| Crystal | Space group | Case | experiment | Method | Remark | Result |
|---|---|---|---|---|---|---|
| cubic Sc3HgN | Pm-3m, no. 221 | - | - | r2SCAN | - | calculated density 6.70 g cm⁻³; cohesive energy per atom 4.71 eV per atom; density of states at the Fermi energy 0.162 per eV per atom |
| AuAsTe | C2/c | temperature: 600, carriers: holes, doping: 19 | - | r2SCAN | - | hole POP scattering rate at 600 K (undoped crystal) 8.9 per ps; valence-band deformation potential 1.9 eV; electronic contribution to the dielectric constant as entered in AMSET 30.2 |
| monoclinic MnFeGe2(001) slab | P21, no. 4 | - | - | r2SCAN | - | surface energy γ 1.03 J m-2 |
| AlSb | F-43m | - | refractive index 3.4 (zincblende, 300 K) | r2SCAN with independent particles and G0W0's gap, at long wavelengths | - | IPA birefringence Δn(0) in the static limit 0.000; static refractive index in the independent-particle approximation 3.09 |
| orthorhombic FeGa2N3 | Cmc21, no. 36 | gap: G0W0, wavelength: 193, period: 100, width: 30, height: 150 | - | Meep, on r2SCAN with the gap of VASP's G0W0 from r2SCAN | - | extinction ratio of the wire-grid polarizer at 193 nm 29.8 dB; WGP transmittance T at λ = 193 nm 31 % |
| monoclinic Hf2Mo2C3 | C2/m, no. 12 | - | - | r2SCAN | - | mean atomic volume 12.7 Å³/atom |
| cubic NiCuGaAl | F-43m, no. 216 | - | - | r2SCAN | - | shear modulus of elasticity 53 GPa; elastic modulus 142 GPa |
| orthorhombic W3FeB3 | Cmcm, no. 63 | - | - | r2SCAN | - | ΔEf -0.37 eV per atom |
| monoclinic PbS5(101) slab | P21/m, no. 11 | - | - | r2SCAN+rVV10 | - | surface energy γ 0.21 J m-2 |
| monoclinic AgInMo2O8 | P2/c, no. 13 | temperature: 300 | - | r2SCAN | - | κL along the highest-κ direction at 300 K (r2SCAN, BTE) 3.27 W m⁻¹ K⁻¹; average lattice thermal conductivity κL at 300 K without isotope scattering (Boltzmann transport equation, r2SCAN) 2.14 W m⁻¹ K⁻¹; 4ph scattering rate Γ_4ph normalised by the total rate for heat-carrying modes at 300 K (BTE with r2SCAN force constants) 8.0 %; phonon mean free path at 50% cumulative lattice thermal conductivity at 300 K (BTE, r2SCAN) 8.8 nm; BTE-calculated LTC along the a axis at 300 K using r2SCAN 1.45 W m⁻¹ K⁻¹; κ_lat,b (300 K, BTE, r2SCAN) 1.68 W m⁻¹ K⁻¹ |
| Be2TeS | I-42d | temperature: 300 | - | Boltzmann equation in PET-MAD, on a structure that the potential relaxed and DFT didn't | - | relative coherence contribution to the lattice thermal conductivity at 300 K (BTE, machine-learned potential) 0.00 %; 4ph share of the total scattering rate of heat-carrying phonons at 300 K (phonon BTE with an ML potential) 4.0 %; mean free path above which phonons carry half of the heat at 300 K (Boltzmann transport, machine-learned potential) 312.9 nm; κ_lat (a axis, 300 K, MLIP-BTE) 31.40 W m⁻¹ K⁻¹; κL along b at 300 K (BTE, MLIP) 31.40 W m⁻¹ K⁻¹; c-axis phonon thermal conductivity κph at T = 300 K (Boltzmann transport equation, MLFF) 30.22 W m⁻¹ K⁻¹ |
| CrF2 | Pbca | temperature: 300 | - | Boltzmann equation in the hybrid HSE06 | without scattering by spins | average lattice thermal conductivity at 300 K from the Boltzmann transport equation (HSE06) 5.56 W m⁻¹ K⁻¹; HSE06 lattice thermal conductivity along the least conductive direction at 300 K 1.53 W m⁻¹ K⁻¹; ratio of the largest to the smallest principal lattice thermal conductivity at 300 K calculated with the HSE06 hybrid functional 5.8 |
| monoclinic BaSr2UO6 | Pc, no. 7 | - | - | HSE06, with r2SCAN's spin-orbit correction | - | calculated absorber energy bandgap (Eg) in the photodiode 3.91 eV |
| rhombohedral KBaTiTaO6 | R3m, no. 160 | - | - | r2SCAN | - | minimum principal converse piezoelectric coefficient d with the field along the polar axis 7.9 pC/N; maximum thickness-shear electromechanical coupling coefficient k² 87.4 % |
| monoclinic K2Ba2Bi2WTeO12 | P2/m, no. 10 | - | - | HSE06 | - | calculated minimum direct band gap 2.07 eV |
| hexagonal HfTiSi | P-62m, no. 189 | - | - | r2SCAN | - | calculated energy band gap 0.00 eV |
| cubic NaAg2 | Fd-3m, no. 227 | spin-orbit: if heavy | - | phonons alone in r2SCAN, at 300 K | - | phonon contribution to the electrical resistivity at 300 K at the r2SCAN level, with any spin-orbit coupling (SOC) correction included 6.07 μΩ·cm; electron MFP at 300 K (r²SCAN, incl. SOC correction if any) 23.5 nm |
| cubic PtSiS | P213, no. 198 | temperature: 300, mass of: S, mass: 79.0 | - | Boltzmann equation in PET-MAD, on a structure that the potential relaxed and DFT didn't, with S's mass set to 79 | - | coherence fraction κC/κL at 300 K (MLIP, BTE, one element's mass changed) 0.31 %; 4ph share of the total scattering rate of heat-carrying phonons at 300 K (phonon BTE with an ML potential, mass substitution on one element) 3.7 %; κ-weighted median phonon MFP at 300 K with mass substitution on one element (Boltzmann transport, ML force field) 120.3 nm; a-axis lattice thermal conductivity at 300 K (BTE, machine-learned potential, atomic mass of one element modified) 27.86 W m⁻¹ K⁻¹; b-axis lattice thermal conductivity κ_lat at 300 K with mass substitution on one element (machine-learned interatomic potential, phonon BTE) 27.86 W m⁻¹ K⁻¹; c-axis lattice thermal conductivity κl at T = 300 K from Boltzmann transport with a machine-learning force field (MLFF) and a modified mass for one atomic species 27.86 W m⁻¹ K⁻¹ |
| half-Heusler TaIrGe | - | - | - | r2SCAN | - | mean atomic volume 17.9 Å³/atom |
| Zn2SnSiAs4 | I-4 | - | - | r2SCAN | - | mean atomic volume 23.3 Å³/atom |
| cubic Ra4Ba4PtHf7O24 | P-43m, no. 215 | - | - | r2SCAN+rVV10 | - | net spin moment 0.00 μB per atom |
| hexagonal NiSn | P63/mmc, no. 194 | spin-orbit: if heavy | - | Eliashberg theory (on r2SCAN's linear response, with PBEsol's spin-orbit correction) | - | Tc (iso. Eliashberg, r2SCAN, incl. any SOC correction) 0.0 K; anisotropic Eliashberg Tc (r2SCAN, with any spin-orbit correction) 0.0 K; r2SCAN e-ph coupling parameter λ (incl. SOC correction, if any) 0.28; logarithmic average phonon frequency ω_log in r2SCAN, including any spin-orbit correction 14.2 meV; electronic heat capacity coefficient calculated with r2SCAN, after any correction for spin-orbit interaction 2.88 mJ/(mol K²); λ⟨ω²⟩ 80 meV² |
| triclinic Rb6Ni5O9(O2) | P-1, no. 2 | - | - | r2SCAN+U | the magnetic order is undecided | net spin moment 0.18 μB per atom |
| hexagonal LiVSe2 | P63/mmc, no. 194 | - | - | r2SCAN | - | calculated density 5.01 g cm⁻³; E_hull (compound itself excluded from the hull) 58 meV per atom; cohesive energy per atom 3.94 eV per atom |
| rhombohedral LaWN3 | - | - | - | r2SCAN | - | calculated density 9.34 g cm⁻³; E_hull (compound itself excluded from the hull) -93 meV per atom; cohesive energy per atom 6.47 eV per atom |
| monoclinic ThVO4Br | C2/m, no. 12 | - | - | DD-r2SCANH with spin-orbit coupling | - | calculated energy band gap 3.66 eV |
| α-PbO2-type SnO2 | Pbcn, no. 60 | - | SnO2 (P42/mnm): cohesive energy 4.76 eV per atom (heats of formation); SnO2 (cassiterite, P42/mnm): density 7 g/cm³ (synthetic) | r2SCAN | - | calculated density 7.03 g cm⁻³; E_hull (compound itself excluded from the hull) 17 meV per atom; cohesive energy per atom 4.83 eV per atom |
| Rb3ReO5 | P-421m | - | - | r2SCAN0 | - | ε(0) 10.1 |
| orthorhombic ZnGeN2 | Pna21 | - | band gap 3.4 eV (direct) | HSE06 | - | calculated energy band gap 3.25 eV |
| rhombohedral InGe2SbTe6 | R3, no. 146 | temperature: 300 | - | Boltzmann equation in r2SCAN+rVV10 | - | Tr(κL)/3 at 300 K from DFT (r2SCAN) and the Boltzmann transport equation 1.59 W m⁻¹ K⁻¹; smallest principal value of the lattice thermal conductivity tensor at 300 K from the Boltzmann transport equation with r²SCAN 0.74 W m⁻¹ K⁻¹; lattice thermal conductivity anisotropy ratio κ_max/κ_min at 300 K (BTE, r2SCAN) 2.71; mean phonon Γ/ω at 300 K (r2SCAN BTE) 2.30 %; ratio of coherence conductivity κc to total lattice thermal conductivity κL at 300 K (BTE with the r2SCAN functional) 6.00 % |
| monoclinic TiSn3O8 | Pc, no. 7 | start: r²SCAN, carriers: electrons | - | G0W0 from r2SCAN, with spin-orbit coupling where it matters, at 300 K | - | G0W0 electron density-of-states effective mass 0.51 m_0 |
| rhombohedral CuScO2 | R-3m, no. 166 | temperature: 300 | - | Boltzmann equation in PET-MAD, on a structure that the potential relaxed and DFT didn't | - | relative coherence contribution to the lattice thermal conductivity at 300 K (BTE, machine-learned potential) 0.70 %; 4ph share of the total scattering rate of heat-carrying phonons at 300 K (phonon BTE with an ML potential) 15.0 %; mean free path above which phonons carry half of the heat at 300 K (Boltzmann transport, machine-learned potential) 72.7 nm; κ_lat (a axis, 300 K, MLIP-BTE) 18.49 W m⁻¹ K⁻¹; κL along b at 300 K (BTE, MLIP) 18.49 W m⁻¹ K⁻¹; c-axis phonon thermal conductivity κph at T = 300 K (Boltzmann transport equation, MLFF) 34.81 W m⁻¹ K⁻¹ |